Simulation summary

Compound; Symmetry; Theory; Result
Zn₃Ag₂Ca; P6/mmm, no. 191; r²SCAN; "Ca 3d PDOS at E_F (states/eV/Ca atom) 0.55; Ag 4d PDOS at E_F (states/eV/Ag atom) 0.036; Zn 3d PDOS at E_F (states/eV/Zn atom) 0.006"
PtNiLa₂N; P4/mmm, no. 123; r²SCAN; "reflectance at 450 nm 41 %; reflectance at 550 nm 46 %; reflectance at 633 nm 49 %; reflectance at 650 nm 50 %"
IrLa₆P₂Se₃; C2/m, no. 12; r2SCAN+rVV10; electronic DOS at the Fermi energy 0.46 per eV per atom
AuCu₂Tl₂Br₆; P1̄, no. 2; r2SCAN+rVV10; magnetic moment per atom 0.00 μ_B/atom
ZnRhGd; Pnma, no. 62; r²SCAN; "average net Bader charge per Gd atom 1.47 e; average net Bader charge per Rh atom -1.39 e; average net Bader charge per Zn atom -0.08 e"
Ga₄Pt₂Pd₂Sr₃; P3̄m1, no. 164; r²SCAN; "ħω_p (intraband, unscreened) 5.19 eV; minimum unscreened plasma energy over polarizations 3.79 eV; first (lowest) plasmon energy 11.41 eV; negative of the ratio of the real to the imaginary part of the permittivity at 633 nm 0.48; solar absorptance at zero transmittance 35 %; T_vis of a 10 nm film 36 %"
AgK₂SbCl₆; P1̄, no. 2; HSE; "calculated E_g^dir 3.50 eV; calculated band gap with SOC 2.59 eV; calculated minimum vertical band gap in the presence of SOC 3.28 eV"
Ni2Pd4Pt3; C2/m; r²SCAN; magnetic moment per atom 0.48 μ_B/atom
HgAu2S2; C2/m; r2SCAN+rVV10 shifted to the HSE06 gap; "static index of refraction (electronic only) 2.71; ε_∞ 7.33; refractive index at a wavelength of 589 nm 2.95; optical anisotropy Δn in the long-wavelength limit 0.305; Δn(589 nm) 0.436; direct absorption onset at α = 1 μm⁻¹ 2.61 eV"
MoFe; R-3m; r²SCAN; "Mo 4d electron count per atom (filled states) 5.3; occupied Mo 4d band center relative to the Fermi level -2.62 eV; Fe 3d electron count per atom (filled states) 6.7; occupied Fe 3d band center relative to the Fermi level -2.74 eV"
Np₃TlK₄O₁₂; Im3̄m, no. 229; r2SCAN+U; magnetic moment per atom 0.00 μ_B/atom
Hg₂Ce; P6/mmm, no. 191; r²SCAN; "d ln μ/d ln V of the magnetic moment μ 0.43; incompressibility K 54.7 GPa"